1. ScMnNiRh [No. 47]: GGA-PBEsol cell volume per atom 14 Å³/atom